Simulation summary

- single Ag atom adsorbed on the bare (-111) surface of monoclinic HfO2: r2SCAN+rVV10 (remark: this method missed its lab check on barriers) adatom migration barrier for hopping in the most favourable direction 0.344 eV, ΔE_hop, second easiest direction 0.348 eV
- single adsorbed copper atom on (111)-oriented silver strained 3% in biaxial tension: r2SCAN+rVV10 (remark: not checked against measurements) adatom migration barrier for hopping in the most favourable direction 0.080 eV
- a single W adatom on Cu(111) with Ni in a quarter of its top layer: r2SCAN+rVV10 (remark: not checked against measurements; the added element's arrangement is assumed) adatom migration barrier for hopping in the most favourable direction 0.699 eV, adatom–substrate atom exchange barrier 0.977 eV
- single Co adatom on Al(111) with 0.25 ML Mo substituted into the top layer: PBEsol (remark: not checked against measurements; the adatom is metastable, as it's lower once it enters or rearranges the surface; the adatom is partly embedded, or the surface buckles under it; functionals disagree on its spin; the added element's arrangement is assumed) adatom migration barrier for hopping in the most favourable direction 1.322 eV, adatom–substrate atom exchange barrier 0.218 eV
- a single Nb adatom on Rh(110): RPBE (remark: the same calculation in r2SCAN+rVV10 missed its lab check on barriers; the adatom is metastable, as it's lower once it enters or rearranges the surface) adatom migration barrier for hopping in the most favourable direction 0.259 eV, ΔE_hop, second easiest direction 1.634 eV, adatom–substrate atom exchange barrier 0.277 eV
- single Co adatom on clean ZrN(100): RPBE (remark: the same calculation in r2SCAN+rVV10 missed its lab check on barriers; the program warned about an electronic state) adatom migration barrier for hopping in the most favourable direction 0.655 eV
- single Si adatom on clean NiAl(110): rev-vdW-DF2 (remark: the same calculation in r2SCAN+rVV10 missed its lab check on barriers) adatom migration barrier for hopping in the most favourable direction 0.468 eV, ΔE_hop, second easiest direction 0.627 eV
- single W adatom on Ta(110) with 0.25 ML Ir substituted into the top layer: RPBE (remark: not checked against measurements; the added element's arrangement is assumed) adatom migration barrier for hopping in the most favourable direction 1.758 eV, adatom–substrate atom exchange barrier 1.125 eV
- a single Na adatom on bare TaC(100): rev-vdW-DF2 (remark: the same calculation in r2SCAN+rVV10 missed its lab check on barriers; the program warned about an electronic state) adatom migration barrier for hopping in the most favourable direction 0.101 eV
- a single Re adatom on Ir(111): PBEsol (remark: the same calculation in r2SCAN+rVV10 missed its lab check on barriers) adatom migration barrier for hopping in the most favourable direction 0.736 eV
- single Au adatom on monolayer MoS2 under 1.5% of biaxial tension: rev-vdW-DF2 (remark: the same calculation in r2SCAN+rVV10 missed its lab check on barriers) adatom migration barrier for hopping in the most favourable direction 0.045 eV
- isolated Cr atom on Cl–Si(111) with one Cl bonded to every outermost Si atom: HSE06//r2SCAN+rVV10 (remark: the same calculation in r2SCAN+rVV10 missed its lab check on barriers; the adatom is metastable, as it's lower once it enters or rearranges the surface; the program warned about an electronic state) adatom migration barrier for hopping in the most favourable direction 0.089 eV
- individual Ga atom on the (110) surface of Mo: RPBE (remark: the same calculation in r2SCAN+rVV10 missed its lab check on barriers) adatom migration barrier for hopping in the most favourable direction 0.371 eV
- single adsorbed nickel atom on (0001)-oriented titanium strained 3% in biaxial tension: r2SCAN+rVV10 (remark: not checked against measurements; the adatom is metastable, as it's lower once it enters or rearranges the surface) adatom migration barrier for hopping in the most favourable direction 0.131 eV
- individual Bi atom on the (100) surface of Pt: RPBE (remark: the same calculation in r2SCAN+rVV10 missed its lab check on barriers) adatom migration barrier for hopping in the most favourable direction 0.945 eV
- single Mg adatom, θ-TaN(0001) with full NH coverage in place of the next N: rev-vdW-DF2 (remark: the same calculation in r2SCAN+rVV10 missed its lab check on barriers; an idealized termination) adatom migration barrier for hopping in the most favourable direction 0.629 eV
- individual Na atom on the (100) surface of W: r2SCAN+rVV10 (remark: this method missed its lab check on barriers; the slab's magnetism may be an artefact) adatom migration barrier for hopping in the most favourable direction 0.122 eV